Compound & Space group & Case & Theory & Remark & Result \\
\hline
Nb$_5$Ir$_4$Pd & P4/mmm & (101)-oriented surface, 11.2 Å film & r²SCAN & - & D(E) averaged from about 0.2 eV below to about 0.2 eV above E$_F$ 0.782 states/eV per atom \\
Mg$_3$Zr$_4$ & P6$_3$/m & (0001)-oriented surface, 7.5 Å film & EAM (force field) & - & surface formation energy 1.22 J/m² \\
Al$_2$PBi & I$\bar{4}$2d & - & r²SCAN & - & lattice constant a 5.923 angstrom; lattice parameter c 11.67 angstrom \\
Ca$_5$Ag & P4/mmm & (110)-oriented surface, 8.0 Å film & HSE06 & doubtful: it includes the strain energy of another functional's geometry & surface formation energy 0.49 J/m² \\
Ag$_3$Cu$_7$ & Pmmm & - & PET-OMAD-S (machine-learned potential) & without LO-TO splitting & maximum zone-center phonon frequency (no LO-TO splitting) 242 1/cm \\
Ti$_5$In$_4$Al & P4/mmm & - & SevenNet-l3i5 (machine-learned potential) & - & bulk modulus 105 GPa \\
Cu$_2$SnCl$_6$ & - & neutral copper vacancy in a sheet, 36-atom cell & r²SCAN & doubtful & electron work function 6.13 eV \\
Rb$_2$H$_2$SeO$_2$Cl$_4$ & Cmc2$_1$ & neutral hydrogen interstitial, 44-atom cell, from the pure elements & MACE-MPA-0+D3(BJ) (machine-learned potential) & - & formation energy -0.49 eV \\
Ti$_6$Ga$_2$P & P$\bar{6}$2m & manganese substituting for titanium (12-fold site), 1 in 18 & r²SCAN & - & D(E) averaged from about 0.4 eV below to about 0.4 eV above E$_F$ 0.735 states/eV per atom \\
In$_6$Ga$_2$As$_7$Sb & Cm & magnesium substituting for indium (site 2 of 6), 1 in 18 & r²SCAN & - & calculated HOMO-LUMO gap 0.000 eV \\
CuPbF$_6$ & R$\bar{3}$ & (11$\bar{2}$0)-oriented surface, 10.8 Å film & GGA-PBEsol & - & largest single-site spin moment (m$_{max}$) 0.717 μB \\
Ag5In4 & P-1 & (001) surface, 8.8 Å film & HSE06 & doubtful: it includes the strain energy of another functional's geometry & surface formation energy 0.68 J/m² \\
silver aluminum disulfide (AgAlS$_2$) & R$\bar{3}$m & (11$\bar{2}$0)-oriented surface, 12.3 Å film & GGA-PBEsol & - & surface formation energy 0.55 J/m² \\
hexagonal magnesium boronitride & - & indium substituting for boron, 1 in 8 & HSE06 & - & lattice constant a 3.527 angstrom; lattice parameter c 16.46 angstrom; doped-site bond distance d$_{avg}$, averaged over the 2 nearest neighbours 1.911 angstrom; per-atom volume change ΔV/V$_0$ 2.370 % \\
Ba$_2$CaRuO$_6$ & Fm$\bar{3}$m & (110)-oriented surface, 8.8 Å film & MACE-MPA-0 (machine-learned potential) & not the ground state & surface formation energy 0.94 J/m² \\
BaLa$_3$ & P4/mmm & (110)-oriented surface, 7.9 Å film & vdW-DF-cx & - & electron work function 1.37 eV \\
TiW$_2$AgAl$_5$ & Fmm2 & (010)-oriented surface, 6.7 Å film & GGA-PBEsol & - & surface formation energy 1.88 J/m² \\
Cu$_2$BiO$_4$ & C2/c & antimony substituting for bismuth, 1 in 4 & HSE06 & - & D(E) averaged from about 0.4 eV below to about 0.4 eV above E$_F$ 0.011 states/eV per atom; net spin magnetic moment per cell 6 μB; largest single-site spin moment (m$_{max}$) 0.712 μB \\
Sn$_2$Ge$_3$SiN$_8$ & R3m & neutral tin vacancy (6-fold site), 28-atom cell, from the pure elements & GGA-PBEsol & - & formation energy 6.91 eV \\
Y2AgSn & P4/mmm & - & r2SCAN+SOC & - & formation energy from the elements -0.57 eV/atom \\
Rb3Tl3Cl2Br4 & Cm & - & LDA & doubtful: it includes the strain energy of another functional's geometry & Tl$_3$ClBr$_2$–Rb$_3$ClBr$_2$ mixing energy (P$\bar{3}$m1 endmembers as reference) -3.379 meV/atom \\
InGa$_2$P$_3$ & C2 & (100)-oriented surface, 17.7 Å film & HSE06 & - & surface formation energy 0.77 J/m² \\
BaPtZn & P63/mmc & neutral Pt vacancy, 24-atom cell, from the pure elements & GGA-PBEsol & - & formation energy 1.74 eV \\
Zr$_8$Al$_2$C$_3$N$_3$ & P$\bar{3}$m1 & - & r2SCAN+rVV10+SOC & - & D(E) averaged from about 0.4 eV below to about 0.4 eV above E$_F$ 0.266 states/eV per atom \\